When YFe₂B₂ (P-1, triclinic) is calculated with r²SCAN, the largest spin moment within a sphere is 2.22 μB and the best other order less best altermagnet is -241 meV per magnetic atom. We ran r²SCAN on HoRh₂B₂C (I4/mmm, tetragonal) and found that its shear modulus is 53.1 GPa, its Young's modulus is 147 GPa, its Poisson ratio is 0.39, its density is 9.21 g/cm³, its hydrostatic bulk modulus is 217 GPa and its universal anisotropy index is 2.9. We ran r²SCAN on SrEuHf₂O₆ (Cmmm, orthorhombic) and found that its nearest neighbours (Hf–O) is 2.07 Å, its nearest neighbours (Eu–O) is 2.62 Å and its nearest neighbours (Sr–O) is 2.62 Å. When C₁₀H₁₆CdN₂O₄S₄ (P-1, triclinic) is calculated with r2SCAN+rVV10 shifted to the HSE06 gap, the refractive index at long wavelengths is 1.73, the electronic permittivity is 3.01, the refractive index at 589 nm is 1.76, the birefringence at long wavelengths is 0.243, the birefringence at 589 nm is 0.270 and the Abbe number is 37.